Computed values

the gas-phase dissociative ionization e⁻ + Ru(CNMe) → Ru⁺ + CNMe + 2 e⁻ (CNMe: methyl isocyanide) was studied in PBE0-D3(BJ)//ωB97X-D3(BJ) (remark: not checked against measurements; an atom's spin-orbit lowering may be too small), where its thermochemical threshold energy at 0 K equals 9.25 eV.